Computed values

compound & symmetry & case & theory & mean nearest-neighbour (NN) spacing [angstrom] & thickness between the outermost atoms [angstrom] & unit-cell edge length a [angstrom] & lattice constant b [angstrom] \\
\hline
ordered W$_{0.5}$Mo$_{0.5}$SeTe & C2/m & 2D slab, 1L & HSE06+D3 & 2.577 & 3.462 & 3.380 & 5.855 \\